First-principles data

formula, space group, system, theory, density of states within about 0.4 eV of the Fermi level [states/eV per atom]
HfNiSi2, P4/nmm, "gold substituting for nickel, site fraction 1/8", r2SCAN+rVV10, 0.569
BaCo2Ga9, P6/mmm, -, PBEsol, 0.224
La3Ga3Al8, Immm, -, SG4, 0.360
NbRh3, Pm-3m, "palladium substituting for rhodium, Pd doping level: 16.7%", TM, 0.635